As-substituted diamond (Fd-3m, As/(As+C) = 0.781%, As content 1.4×10²¹ cm⁻³), neutral dopants on a regular lattice, r2SCAN cell of the dopant-free crystal, SOC off by DFT-r2SCAN (remark: not checked against measurements) -> number of free electrons per dopant 1
a-InGaZnO (In:Ga:Zn = 3:1:1), In atom (bonded to 5 O; to 6 O without the defect; 2.33 Å from the defect) at an O vacancy holding one H (charge -1; as H on metal; the missing O was bonded to 3 In and 1 Ga; nearest metals Ga at 1.6 Å, In at 1.8 Å, In at 2.3 Å, In at 2.7 Å and In at 3.4 Å) by HSE06 on r²SCAN geometries (remark: such values missed their lab check, which had only other elements; a learned potential made the glass; metals trap two of the electrons, and in HSE06 such forms are almost never as stable as charge +1) -> quadrupole coupling C_Q of ¹¹⁵In -137 MHz
the gas-phase oxidative addition CoCl2 + HI → CoHCl2I by PBE0-D3(BJ)//ωB97X-D3(BJ) (remark: the same calculation in ωB97M-V missed its lab check on transition metals' reaction enthalpies; spin-contaminated; a species has a lower, rearranged form) -> reaction enthalpy at 298 K 132.1 kJ/mol
clean Si-Co-Si trilayer-terminated CoSi2(111), C atom (bonded to 3 H and C; one of 2 alike) of intact adsorbed iPrOH, coverage 0.91 × 10¹⁴ cm⁻² by PBEsol ΔSCF on r²SCAN+rVV10 geometries (remark: not checked against measurements; the hole is probably overscreened in this small cell) -> core-level C 1s binding-energy shift (relative to C bonded to 3 H and C in gaseous iPrOH, a mean over 2 such atoms, after adding the adsorbate-free surface's work function) 0.00 eV
an O vacancy near the interface of amorphous Y2O3 on amorphous SiO2, 1.3 Å into the amorphous Y2O3 from interface 1, total charge 0, reaction: among the atoms of the O vacancy + H2, a step that breaks Y-O, Y-H, Y-O and Y-H and forms Y-H, Y-O, Y-H and Y-H by RPBE (remark: one path at one site in one model; an end point may not be fully relaxed; not checked against measurements) -> energy of the initial state relative to the neutral site alone and H2 in the gas -1.15 eV
a Si dangling bond (backed by two Si and one O) near the interface of HfSiO4 on Si(001), 0.7 Å into the Si from interface 1, the upper (001) face of Si against HfSiO4, total charge 0, reaction: Si-H + H′2 → Si-H′ + HH′ by DFT-r2SCAN (remark: one path at one site in one model; the same calculation in HSE06 missed its lab check) -> energy of the initial state relative to the neutral passivated site alone and H2 in the gas 0.21 eV, energy of the transition state relative to the neutral passivated site alone and H2 in the gas 2.33 eV
amorphous gallium zinc oxide with an atomic Ga:Zn ratio of 1:5, Ga atom (with a share of the trapped electrons; neighbours O at 1.89, 1.90 and 1.91 Å; nearest metal Zn at 2.59 Å; 1.6 Å from the defect) at an O vacancy with one H 2.5 Å away (charge -1; as H on metal; the missing O was bonded to 1 Ga and 3 Zn; the metals nearest to the vacant site are Ga at 1.6 Å, Zn at 1.6 Å, Zn at 1.7 Å, Zn at 2.5 Å and Ga at 3.2 Å) by DFT-r2SCAN (remark: a learned potential made the glass; metals trap two of the electrons, and in HSE06 such forms are almost never as stable as charge +1) -> gain of s electrons in the atom's sphere (relative to the same atom without the defect) 0.09
amorphous Si3N4 with 4.3 NH2 and 4.3 NH per nm², etch step (*N)2(*NH)SiF + HF(g) + H2O(g) → (*N)2SiF2 + *NH2 + H2O(g) (HF breaking the Si-N back bond (to *NH), with H2O as the proton's relay), at the Si that starts bonded to F at 1.61, N at 1.70, N at 1.78 and N at 1.82 Å, whose 1.70 Å bond breaks, 1.16 nm² cell by HSE06-D3(BJ)//r²SCAN+rVV10 (remark: not checked against measurements; its edge-sharing tetrahedra may be unusually reactive; one patch of a glass that a learned potential made; one site of one small amorphous model; the surface is metastable, as it has a lower form) -> reaction energy (from the separated reactants to the separated products) 1.23 eV